First-principles data

Mg2Ba3As4 (space group C2/m)
functional: HSE06 hybrid DFT
E_f: -1.2 eV per atom

ScRbCs2F6 (space group Fm-3m)
functional: HSE06 hybrid DFT
calculated lowest direct band-gap energy E_dir: 8.826 eV

CdZnSr2O2Se2 (space group Cm)
functional: r2SCAN+D3(BJ)
ε_∞ (isotropic average): 4.662
polarization-averaged long-wavelength refractive index: 2.159

BiMgCaCl (space group R-3m)
functional: HSE06+D3
volume: 28 A^3/atom

Cd3Zr2 (space group P4/nmm)
functional: GGA-PBEsol
remark: doubtful
near-Fermi-level density of states (DOS, window half-width ≈ 0.2 eV): 0.677 states/eV per atom

In2SrP2 (space group R-3m)
functional: GGA-PBEsol
calculated E_gap: 0.2 eV

ZrTiBSe (space group P-6m2)
functional: DFT-LDA
near-Fermi-level density of states (DOS, window half-width ≈ 0.2 eV): 0.521 states/eV per atom

NbMn (space group Pm-3m)
functional: DFT-LDA
bulk modulus K: 255 GPa